Computed values

- Ti4Mn3Ru (space group Pmmm): r2SCAN meta-GGA elastic constant (C44) 86.3 GPa, elastic constant (C55) 67.7 GPa, elastic constant (C66) 62.9 GPa